DFT results

crystal & space group & functional & plasma energy ħω_p [eV] & rms Fermi velocity ⟨v_F²⟩^(1/2) [×10⁵ m/s] & bulk resistivity × electron mean free path [×10⁻¹⁶ Ω m²] & minimum plasma energy ħω_p [eV] & maximum plasma frequency [eV] & electrical resistivity times electron mean free path (ρ·λ) for transport along the best axis [×10⁻¹⁶ Ω m²] \\
\hline
Ti$_2$Pd$_2$Sn & Cmcm & r2SCAN & 3.73 & 4.20 & 16.0 & 2.57 & 4.86 & 9.95 \\